Within HSE06 on r²SCAN geometries, an O atom (neighbours Ga at 1.87 Å (which has 4 O), Zn at 1.97 Å (4 O), In at 2.07 Å (4 O); 3.95 Å from the defect) at an O vacancy holding two H (charge +1; as H2; the missing O was bonded to 1 In, 1 Ga and 1 Zn; nearest metals In at 2.1 Å, Zn at 2.4 Å, Zn at 2.9 Å, Ga at 3.0 Å and Ga at 3.2 Å) in InGaZnO₄ (amorphous, quench rate = 3 K/ps) (remark: a learned potential made the glass; it may ionize in a larger cell; this form is never the stable one in HSE06) is found to have a s-projected atomic spin population (PAW sphere) of 0.007 electrons and a spin-up minus spin-down p occupancy of the atom's PAW sphere of 0.059 electrons.